First-principles data

crystal  space group  system  theory  remark  result
CaZn₂P₂(10-11) slab  P-3m1, trigonal  12.3 Å film  vdW-DF2  -  electron affinity 4.0 eV
LaAl₃O₆  C2/c, monoclinic  Sr substitutional on La, 1 in 4  MVS  -  net spin moment of the cell 1 μB; largest spin moment on one atom 0.348 μB
pyrite PdN2  Pa-3  (110) surface, 5.1 Å film  DFT-PBEsol  -  theoretical band gap 0.0 eV
La2Ir3ZnGe4  C222  neutral Ir vacancy (5-fold site), 30-atom cell, from the pure elements  r2SCAN+SOC  doubtful: it includes the strain energy of another functional's geometry  defect formation energy 1.5 eV
W7Ag  Cmmm  (010) surface, 8.9 Å film  DFT-r2SCAN  -  theoretical band gap 0.0 eV
Sc₅HfN₆(010) slab  C2/m, monoclinic  4.7 Å film  BEEF-vdW  -  density of states within about 0.2 eV of the Fermi level 0.257 states/eV per atom
CaGa₂O₄  Fd-3m, cubic  neutral vacant Ca site, 28-atom cell, from the pure elements  DFT-HSE06  doubtful: it includes the strain energy of another functional's geometry  defect formation energy 9.1 eV
In4AlAs2Sb3  Imm2  (100) surface, 4.4 Å film  EV93  -  electron affinity 3.3 eV